DFT results

the gas-phase ligand exchange GeH3Cl + AlH3 → GeH4 + AlH2Cl by PBE0-D3(BJ)//ωB97X-D3(BJ) (remark: not checked against measurements) -> 298 K activation enthalpy for the singlet channel measured from the separated-reactant asymptote -15.6 kJ mol⁻¹